Formula  Space group  Case  Theory  Remark  Result
Be3CuO4  Amm2  Cl substituting for O (next to 4 Be), 1 in 16  HSE06  -  total spin magnetic moment of the cell 3 Bohr magnetons; largest local magnetic moment (spin contribution) 0.656 Bohr magnetons
orthorhombic Zr₃Hf₃N₈  Imm2  neutral missing Hf atom (6-fold site), 28-atom cell  r²SCAN  doubtful  total spin magnetic moment of the cell 3.923 Bohr magnetons
orthorhombic W₂MoSi₆  C222  Mn substituting for Mo, 1 in 4  AM05  -  total spin magnetic moment of the cell 0.999 Bohr magnetons; largest local magnetic moment (spin contribution) 1.069 Bohr magnetons
ilmenite-type LiAsO3  R-3  Sn substituting for As, 12.5% Sn  PBE  -  total spin magnetic moment of the cell 0.999 Bohr magnetons; largest local magnetic moment (spin contribution) 0.080 Bohr magnetons
GeSi5N8  I-4  neutral N vacancy (next to 1 Ge and 2 Si), 28-atom cell  PBEsol+D3(BJ)  -  total spin magnetic moment of the cell 0.999 Bohr magnetons; largest local magnetic moment (spin contribution) 0.159 Bohr magnetons
beta-tin nitride  -  C substituting for N (site 2 of 2), 1 in 16  PBEsol  -  total spin magnetic moment of the cell 0.984 Bohr magnetons; largest local magnetic moment (spin contribution) 0.367 Bohr magnetons
tetragonal GeSiO₄  I4̄  Al substituting for Si, 1 in 5  rSCAN  -  total spin magnetic moment of the cell 1 Bohr magnetons; largest local magnetic moment (spin contribution) 0.195 Bohr magnetons
orthorhombic HZO (HfZrO₄)  Pban  Y substituting for Zr, 1 in 4  PBEsol  -  total spin magnetic moment of the cell 0.979 Bohr magnetons; largest local magnetic moment (spin contribution) 0.064 Bohr magnetons
monoclinic Mg₂GeSiN₄  Pc  C substituting for N (site 4 of 4), 1 in 16  r²SCAN  -  total spin magnetic moment of the cell 0.999 Bohr magnetons; largest local magnetic moment (spin contribution) 0.375 Bohr magnetons
orthorhombic hafnium titanate (HfTiO₄)  Pmc2₁  neutral missing Hf atom, 24-atom cell  LDA  doubtful: the run may have ended in a false, metastable or unconverged electronic or spin state  total spin magnetic moment of the cell 0.000 Bohr magnetons; largest local magnetic moment (spin contribution) 0.000 Bohr magnetons
NaCl-type rubidium bromide  -  S substituting for Br, 25% S  WC  -  total spin magnetic moment of the cell 1 Bohr magnetons; largest local magnetic moment (spin contribution) 0.878 Bohr magnetons
tetragonal WMoO₆  P4mm  neutral missing Mo atom, 32-atom cell  PBE  doubtful: the moment doesn't fit the electron count, so bands are partly filled on this k-mesh  total spin magnetic moment of the cell 0.898 Bohr magnetons; largest local magnetic moment (spin contribution) 0.139 Bohr magnetons
rhombohedral Ge₃Si₃N₈  R3  neutral missing Ge atom, 28-atom cell  r²SCAN  -  total spin magnetic moment of the cell 4 Bohr magnetons; largest local magnetic moment (spin contribution) 0.568 Bohr magnetons
rhombohedral cesium manganese chloride (CsMnCl₃)  R3m  neutral missing Cs atom (site 3 of 3), 30-atom cell  PBE  -  total spin magnetic moment of the cell 9 Bohr magnetons; largest local magnetic moment (spin contribution) 4.652 Bohr magnetons
Ga3P2As  P-4m2  neutral As vacancy, 24-atom cell  PBEsol  doubtful  total spin magnetic moment of the cell 0.335 Bohr magnetons; largest local magnetic moment (spin contribution) 0.034 Bohr magnetons
GeSi2N4  Pm  S substituting for N (site 5 of 8), 1 in 16  LDA  doubtful: the moment doesn't fit the electron count, so bands are partly filled on this k-mesh  total spin magnetic moment of the cell 0.578 Bohr magnetons; largest local magnetic moment (spin contribution) 0.133 Bohr magnetons